Computed values

We ran HSE06 on the FeCo₂Pt₅Ni₂ (110) surface (P4/mmm, No. 123) (7.6 Å slab) (remark: doubtful: the cells may be in different spin or electronic states, so their differences needn't come from the stated change) and found that its near-Fermi-level density of states (DOS, window half-width ≈ 0.2 eV) is 0.344 states/eV per atom, its near-EF spin polarization is -33.07 % and its maximum local spin moment is 3.529 μ_B.

We ran BLYP on LaYIrGa (Amm2, No. 38) and found that its near-Fermi-level density of states (DOS, window half-width ≈ 0.2 eV) is 0.806 states/eV per atom and its average band velocity magnitude at EF is 3.184 10⁵ m/s.

When the Sr₂MgPt₂Sn₃ (010) surface (Cm, No. 8) (4.4 Å slab) is calculated with vdW-DF3-opt1, the near-Fermi-level density of states (DOS, window half-width ≈ 0.2 eV) is 0.603 states/eV per atom.

We ran HSE12 on the (010) surface of Hf2Co2Zn (Immm) (10.3 Å film) and found that its near-Fermi-level density of states (DOS, window half-width ≈ 0.2 eV) is 0.357 states/eV per atom.

We ran PBEsol on the HfTaCN (11-20) surface (P3m1, No. 156) (4.6 Å slab) and found that its near-Fermi-level density of states (DOS, window half-width ≈ 0.2 eV) is 0.716 states/eV per atom.

When the (10-10) surface of LaScNiP2 (P63mc) (10.4 Å film) is calculated with HSE06, the near-Fermi-level density of states (DOS, window half-width ≈ 0.2 eV) is 0.290 states/eV per atom.

We ran PBEsol on Ti₃Ni₂ (P4/mmm, No. 123) and found that its near-Fermi-level density of states (DOS, window half-width ≈ 0.2 eV) is 1.236 states/eV per atom, its arithmetic mean of the Voigt and Reuss shear moduli is 37.92 GPa, its Young's modulus (Voigt–Reuss–Hill average) is 105.3 GPa, its elastic modulus C11 is 191.3 GPa, its elastic modulus C12 is 139.6 GPa and its elastic modulus C13 is 144.2 GPa.

When the La₃RuSn (010) surface (P2₁/m, No. 11) (10.9 Å slab) is calculated with EV93, the near-Fermi-level density of states (DOS, window half-width ≈ 0.2 eV) is 0.834 states/eV per atom.

When a (100)-cut slab of gallium antimonide (GaSb) (~14 Å thick, outermost Sb replaced by P) is calculated with HSE06, the near-Fermi-level density of states (DOS, window half-width ≈ 0.2 eV) is 0.356 states/eV per atom.

When HfTi₂C₂N (I4mm, No. 107) is calculated with PBEsol, the near-Fermi-level density of states (DOS, window half-width ≈ 0.2 eV) is 0.260 states/eV per atom, the arithmetic mean of the Voigt and Reuss shear moduli is 203.3 GPa, the Young's modulus (Voigt–Reuss–Hill average) is 485.5 GPa, the elastic modulus C11 is 517.4 GPa, the elastic modulus C12 is 147.8 GPa and the elastic modulus C13 is 113.7 GPa.

We ran r2SCAN+SOC on the (10-10) surface of Mg3Ru2PtSn3 (P-62m) (19.4 Å film) (remark: doubtful) and found that its near-Fermi-level density of states (DOS, window half-width ≈ 0.2 eV) is 0.451 states/eV per atom.

When the tetragonal triuranium silicide (101) surface (4.8 Å slab) is calculated with HSE06, the near-Fermi-level density of states (DOS, window half-width ≈ 0.2 eV) is 1.085 states/eV per atom.

When AgAuCuSn (P21/m) is calculated with BLYP, the near-Fermi-level density of states (DOS, window half-width ≈ 0.2 eV) is 0.298 states/eV per atom.

We ran GAM on the Sc₃GaO (110) surface (Cmcm, No. 63) (9.5 Å slab) and found that its near-Fermi-level density of states (DOS, window half-width ≈ 0.2 eV) is 0.980 states/eV per atom.

When the (100) surface of La4CoBi2 (I4/mmm) (5.0 Å film) is calculated with r2SCAN, the near-Fermi-level density of states (DOS, window half-width ≈ 0.2 eV) is 0.746 states/eV per atom.

When the CaMnAsH (100) surface (P4/nmm, No. 129) (5.7 Å slab) is calculated with mBEEF, the near-Fermi-level density of states (DOS, window half-width ≈ 0.2 eV) is 0.198 states/eV per atom, the near-EF spin polarization is 2.21 % and the maximum local spin moment is 3.421 μ_B.

When the Zr₂BN (100) surface (Cmcm, No. 63) (8.3 Å slab) is calculated with HSE06, the near-Fermi-level density of states (DOS, window half-width ≈ 0.2 eV) is 0.319 states/eV per atom.

We ran HSE12s on the (100) surface of Ag7Cu2 (C2/m) (13.0 Å film) and found that its near-Fermi-level density of states (DOS, window half-width ≈ 0.2 eV) is 0.264 states/eV per atom.

When the ScRuPtSn (100) surface (I-4m2, No. 119) (4.3 Å slab) is calculated with r2SCAN, the near-Fermi-level density of states (DOS, window half-width ≈ 0.2 eV) is 0.326 states/eV per atom.

When the Ag₂Cu₃Al (110) surface (P2/m, No. 10) (9.4 Å slab) is calculated with r2SCAN, the near-Fermi-level density of states (DOS, window half-width ≈ 0.2 eV) is 0.321 states/eV per atom.

We ran rev-vdW-DF2 on Hf₃Cu (P4/mmm, No. 123) and found that its near-Fermi-level density of states (DOS, window half-width ≈ 0.2 eV) is 0.839 states/eV per atom and its average band velocity magnitude at EF is 2.678 10⁵ m/s.

When the HfNiGe (10-10) surface (P6₃mc, No. 186) (7.0 Å slab) is calculated with BEEF-vdW, the near-Fermi-level density of states (DOS, window half-width ≈ 0.2 eV) is 0.733 states/eV per atom.

We ran PBEsol on the Au₈InSn₂ (001) surface (C2/m, No. 12) (12.9 Å slab) and found that its near-Fermi-level density of states (DOS, window half-width ≈ 0.2 eV) is 0.296 states/eV per atom.

We ran PBEsol on a (101)-cut slab of Pd₂AgCu₃ (roughly 8 Å in thickness, a {310} face of the cubic parent, outermost copper substituted with lithium) and found that its near-Fermi-level density of states (DOS, window half-width ≈ 0.2 eV) is 0.360 states/eV per atom.